DFT results

crystal & symmetry & theory & remark & hole eff. mass (directional harmonic avg.) [m_e] \\
\hline
K5CuO2Te & No. 123 & r2SCAN & doubtful & 3.083 \\